Calculated properties

PBE predicts that ScCsF₄ (space group P4/mmm) has an average volume per atom of 19 Å3/atom.
HSE06 predicts that ThPb₂Ge₂O₈ (space group P3) has a calculated E_g of 3.8 eV.
r2SCAN gives YLaB₄ (space group P6/mmm) an average volume per atom of 13 Å3/atom.
r2SCAN+U gives VMn₅O₈ (space group P-1) an average volume per atom of 11 Å3/atom.
r2SCAN+rVV10 predicts that CoO(OH) (cobalt oxyhydroxide) (space group Pnma) has an E_form of -1.3 eV per atom.
HSE06 gives ErNaP₂S₆ (space group P-1) (remark: 4f levels left out) a calculated E_g of 3.6 eV.
r2SCAN+rVV10 gives Au₂AgRbTe₂ (space group Cmme) a calculated E_g of 1.3 eV.
HSE06 gives IrAc₆I₁₀ (space group P-1) a calculated lowest direct bandgap of 0.45 eV.